According to r2SCAN meta-GGA, the (311) surface of CdSc2S4 (Fd-3m) has a γ$_{surf}$ of 0.74 J m-2.

According to r2SCAN+rVV10, the (121) surface of orthorhombic LaGaO$_{3}$ (#62) has a γ$_{surf}$ of 1.50 J m-2.